{"formula": "orthorhombic CoWP", "sg": "Pnma, #62", "case": "(001)-oriented surface, film 13.4 angstroms in thickness", "xc": "PBEsol", "work function [eV]": 4.41}
{"formula": "monoclinic ordered Hf0.25Ti0.75O2", "sg": "P2/m, #10", "case": "Ti-site vanadium (site 1 of 2), on 1 of 6 sublattice sites", "xc": "PBEsol", "lattice parameter along the a axis [Å]": 4.629, "b lattice parameter [Å]": 3.023, "lattice parameter c [Å]": 9.255, "⟨d⟩ from the doped site to its 6 NNs [Å]": 1.944, "change in average atomic volume [%]": -0.424}
{"formula": "SnSiO4", "sg": "C2", "xc": "MACE-MPA-0 (machine-learned potential)", "B0 [GPa]": 21}
{"formula": "PtAuSn8", "case": "thin (010)-oriented layer, ~12 Å thick, indexed on the ordered crystal's axes, outermost Sn replaced by Ge", "xc": "PBE", "work function [eV]": 4.30}
{"formula": "triclinic B3C6PN2", "sg": "P1, #1", "case": "N-site O (ON) (site 2 of 2), on 1 of 8 sublattice sites", "xc": "HSE06@PBE", "calculated E_LUMO − E_HOMO [eV]": 1.224, "total spin moment per cell [μ_B]": 1, "maximum atom-resolved spin moment [μ_B]": 0.200}
{"formula": "triclinic NaLi3PbO4", "sg": "P-1, #2", "xc": "AM05", "remark": "doubtful", "hole effective mass (harmonic mean over directions) [mₑ]": 2.183}
{"formula": "cubic SnPb3F8", "sg": "Pm-3m, #221", "xc": "PBEsol", "cell volume per atom [Å^3/atom]": 16.8}
{"formula": "Al6GaBAs8", "sg": "P3m1", "xc": "MACE-MPA-0 (machine-learned potential)", "C44 [GPa]": 26.50, "max. Γ phonon freq. (computed cell) [cm⁻¹]": 408.7}
{"formula": "trigonal GaAlNAs", "sg": "P3m1, #156", "case": "(11-20)-oriented surface, film 5.4 angstroms in thickness", "xc": "r2SCAN", "ionization energy [eV]": 5.29}
{"formula": "titanium dioxide-II", "case": "(100)-oriented surface, film 9.2 angstroms in thickness", "experiment": "TiO2 (phase not stated): electron affinity = 3.9 eV", "xc": "HSE03", "E_vac − E_CBM [eV]": 5.09}
{"formula": "TiCrC2", "sg": "R-3m", "case": "(11-20) surface, 7.3 Å film", "xc": "PBE", "remark": "doubtful", "near-Fermi-level density of states (DOS, window half-width ≈ 0.2 eV) [states/eV per atom]": 0.558}
{"formula": "orthorhombic ordered GaP0.25Sb0.75", "sg": "Amm2, #38", "xc": "PBEsol", "remark": "doubtful", "G_VRH [GPa]": 31.75, "modulus of elasticity (Hill average) [GPa]": 80.31, "isotropic Poisson ratio (VRH)": 0.265, "empirical-model Hv [GPa]": 4.794, "polycrystalline P-wave velocity [km/s]": 4.316, "aggregate shear-wave velocity VS [km/s]": 2.441}